DFT results

## Hf2Zr6ON (Fm-3m)
PBEsol results
formation energy: -1.01 eV/atom